wurtzite GaN doped with 33.3% Sc on the cation sites ((0001) film at +2% biaxial strain, one quasi-random Ga32Sc16N48 cell) was studied in r²SCAN (remark: not checked against measurements), where its electromechanical coupling kt² equals 17.9 %.
wurtzite GaN alloyed with Mg and Si at 16.7% and 16.7% of the cation sites, respectively ((0001) film at +2% biaxial strain, one quasi-random Ga32Mg8Si8N48 cell) was studied in r²SCAN (remark: not checked against measurements), where its electromechanical coupling kt² equals 4.3 %.
Within HSE06, wurtzite ZnO with Be on 33.3% of the cation sites (stress-free, one quasi-random Zn32Be16O48 cell) (remark: not checked against measurements) is found to have an electromechanical coupling kt² of 3.5 %.
wurtzite Al0.67Sc0.33N doped with 16.7% La on the cation sites ((0001) film at -2% biaxial strain, one quasi-random Al24Sc16La8N48 cell) was studied in PBEsol (remark: the same calculation in r2SCAN+rVV10 missed its lab check), where its electromechanical coupling kt² equals 13.1 %.
Within HSE06, wurtzite Al0.75Sc0.25N alloyed with Mg and Zr at 4.17% and 4.17% of the cation sites, respectively (stress-free, one quasi-random Al32Sc12Zr2Mg2N48 cell) (remark: the same calculation in r2SCAN+rVV10 missed its lab check) is found to have an electromechanical coupling kt² of 19.1 %.
Within r²SCAN+rVV10, wurtzite AlN alloyed with Zn and Sn at 4.17% and 4.17% of the cation sites, respectively (stress-free, one quasi-random Al44Zn2Sn2N48 cell) (remark: this method missed its lab check) is found to have an electromechanical coupling kt² of 6.6 %.
Within PBEsol, wurtzite GaN alloyed with Mg and Hf at 8.33% and 8.33% of the cation sites, respectively ((0001) film at +2% biaxial strain, one quasi-random Ga40Mg4Hf4N48 cell) (remark: not checked against measurements) is found to have an electromechanical coupling kt² of 7.1 %.
Within PBEsol, wurtzite GaN with Ca on 16.7% of the cation sites and Si on 16.7% of the cation sites ((0001) film at +2% biaxial strain, one quasi-random Ga32Ca8Si8N48 cell) (remark: not checked against measurements) is found to have an electromechanical coupling kt² of 4.4 %.
wurtzite AlN with In on 16.7% of the cation sites and Y on 16.7% of the cation sites (stress-free, one quasi-random Al32In8Y8N48 cell) was studied in r²SCAN (remark: the same calculation in r2SCAN+rVV10 missed its lab check), where its electromechanical coupling kt² equals 8.2 %.
wurtzite GaN alloyed with Sr and Zr at 12.5% and 12.5% of the cation sites, respectively (stress-free, one quasi-random Ga36Sr6Zr6N48 cell) was studied in LDA (remark: not checked against measurements), where its electromechanical coupling kt² equals 3.4 %.
wurtzite ZnS with Mg on 8.33% of the cation sites (stress-free, one quasi-random Zn44Mg4S48 cell) was studied in LDA (remark: not checked against measurements), where its electromechanical coupling kt² equals 0.5 %.
Within PBEsol, wurtzite AlN alloyed with Be and Hf at 4.17% and 4.17% of the cation sites, respectively (stress-free, one quasi-random Al44Be2Hf2N48 cell) (remark: the same calculation in r2SCAN+rVV10 missed its lab check) is found to have an electromechanical coupling kt² of 8.9 %.
wurtzite AlN doped with 41.7% Sc on the cation sites ((0001) film at -1% biaxial strain, one quasi-random Al28Sc20N48 cell) was studied in r²SCAN+rVV10 (remark: this method missed its lab check; functionals disagree widely), where its electromechanical coupling kt² equals 20.5 %.
Within LDA, wurtzite AlN alloyed with Zn and Hf at 8.33% and 8.33% of the cation sites, respectively ((0001) film at 0% biaxial strain, one quasi-random Al40Zn4Hf4N48 cell) (remark: the same calculation in r2SCAN+rVV10 missed its lab check) is found to have an electromechanical coupling kt² of 10.3 %.
wurtzite AlN alloyed with Zn and Ge at 4.17% and 4.17% of the cation sites, respectively (stress-free, one quasi-random Al44Zn2Ge2N48 cell) was studied in LDA (remark: the same calculation in r2SCAN+rVV10 missed its lab check), where its electromechanical coupling kt² equals 7.1 %.
Within r²SCAN+rVV10, wurtzite Al0.75Sc0.25N with Ga on 16.7% of the cation sites ((0001) film at -3% biaxial strain, one quasi-random Al28Sc12Ga8N48 cell) (remark: this method missed its lab check) is found to have an electromechanical coupling kt² of 4.3 %.